[BSE on r²SCAN] yttrium indium sulfide (YIn₃S₆) (No. 11), element: S, site: S6: depth of the S K edge's first peak under the conduction band by the Bethe-Salpeter equation = -3.9 eV, linear dichroism of the S K edge = 0.09 Mb
[BSE on r²SCAN] silver magnesium aluminum sulfide (AgMg₂AlS₄) (No. 31), element: S: depth of the S K edge's first peak under the conduction band by the Bethe-Salpeter equation = -0.8 eV, linear dichroism of the S K edge = 0.12 Mb
[BSE on r²SCAN] scandium indium sulfide (ScIn₃S₆) (No. 141), element: S: depth of the S K edge's first peak under the conduction band by the Bethe-Salpeter equation = -1.7 eV, linear dichroism of the S K edge = 0.12 Mb